formula; symmetry; method; result
Y2RhZn2; C2/c; r²SCAN; energy of formation -0.55 eV per atom
orthorhombic Cu2Pd3Sr3; Cmcm; r²SCAN; "mean Bader charge (Sr) 1.32 e; mean Bader charge (Pd) -1.08 e; mean Bader charge (Cu) -0.36 e"